First-principles data

When NaOsOBr4 in C2/m is calculated with TASK (remark: doubtful: the average over energy may be far from the value at the Fermi level itself, and can even change the other way), the near-Fermi-level density of states (DOS, window half-width ≈ 0.2 eV) is 0.827 states/eV per atom. When Hf4AlC2Se in P-6m2 (-0.75% (0001) biaxial strain) is calculated with GGA-PBEsol, the near-Fermi-level density of states (DOS, window half-width ≈ 0.2 eV) is 0.203 states/eV per atom, the strain energy Es is 2.071 meV atom⁻¹ and the mean in-plane normal stress in the tension-positive convention is -2.517 GPa. We ran HSE on Sr2ZrPt3Sb4 in P-4m2 (-2.4% (001) biaxial strain) and found that its near-Fermi-level density of states (DOS, window half-width ≈ 0.2 eV) is 0.390 states/eV per atom. We ran r²SCAN on Cd3SbCl3 in Pm-3m and found that its near-Fermi-level density of states (DOS, window half-width ≈ 0.2 eV) is 0.056 states/eV per atom, its isotropic shear modulus μ (Hill approximation) is 22.13 GPa, its Hill-averaged Young's modulus is 58.04 GPa, its elastic stiffness c11 is 96.45 GPa, its elastic stiffness c12 is 28.75 GPa and its elastic stiffness c44 is 16.54 GPa. We ran r²SCAN on La2Ni2SnSiAs2 in P4mm (+0.5% (001) biaxial strain) and found that its near-Fermi-level density of states (DOS, window half-width ≈ 0.2 eV) is 0.573 states/eV per atom, its strain energy Es is 0.561 meV atom⁻¹ and its mean in-plane normal stress in the tension-positive convention is 0.758 GPa. We ran GGA-PBEsol on ScCuPb in P-62m (+1.6% (10-10) biaxial strain) and found that its near-Fermi-level density of states (DOS, window half-width ≈ 0.2 eV) is 0.235 states/eV per atom, its strain energy Es is 4.356 meV atom⁻¹ and its mean in-plane normal stress in the tension-positive convention is 2.353 GPa. We ran rev-vdW-DF2 on La2Co2Ge in R-3m and found that its near-Fermi-level density of states (DOS, window half-width ≈ 0.2 eV) is 1.135 states/eV per atom. We ran MS0 on YbZn in Pm-3m (on the lattice of YbPt) and found that its near-Fermi-level density of states (DOS, window half-width ≈ 0.2 eV) is 0.395 states/eV per atom and its ⟨vF⟩ is 7.888 10⁵ m/s. We ran WC on RuIr in P-3m1 (ε_biax = -3% in the (0001) plane, all other strains zero) (remark: doubtful: the average over energy may be far from the value at the Fermi level itself, and can even change the other way) and found that its near-Fermi-level density of states (DOS, window half-width ≈ 0.2 eV) is 0.845 states/eV per atom. When SrNbF6 in Fm-3m is calculated with GGA-PBEsol (remark: doubtful: the average over energy may be far from the value at the Fermi level itself, and can even change the other way), the near-Fermi-level density of states (DOS, window half-width ≈ 0.2 eV) is 1.751 states/eV per atom. We ran r2SCAN+SOC on Cu3Ag in Pmmn and found that its near-Fermi-level density of states (DOS, window half-width ≈ 0.2 eV) is 0.317 states/eV per atom. When TiSe in Pnma (-1.2% (001) biaxial strain) is calculated with r²SCAN, the near-Fermi-level density of states (DOS, window half-width ≈ 0.2 eV) is 0.511 states/eV per atom, the strain energy Es is 3.519 meV atom⁻¹ and the mean in-plane normal stress in the tension-positive convention is -2.482 GPa. In experiments on MnAl (τ, P4/mmm), the ordered moment is 1.94 μB (for Mn). When MnAl in Pm-3m is calculated with PBEsol+SOC, the near-Fermi-level density of states (DOS, window half-width ≈ 0.2 eV) is 1.271 states/eV per atom, the maximum local spin moment is 2.133 Bohr magnetons and the maximum absolute local orbital moment is 0.045 Bohr magnetons. When hexagonal ZrO in P-62m (at p = 5 GPa) is calculated with mBEEF, the near-Fermi-level density of states (DOS, window half-width ≈ 0.2 eV) is 0.028 states/eV per atom. We ran HSE on LaYSbBi in R3m (ε_[11-20] = -1%, uniaxial) and found that its near-Fermi-level density of states (DOS, window half-width ≈ 0.2 eV) is 0.098 states/eV per atom, its strain energy Es is 0.786 meV atom⁻¹ and its uniaxial tensile stress (negative in compression) is -0.728 GPa. When TiFeGe in P63/mmc is calculated with WC, the near-Fermi-level density of states (DOS, window half-width ≈ 0.2 eV) is 0.918 states/eV per atom.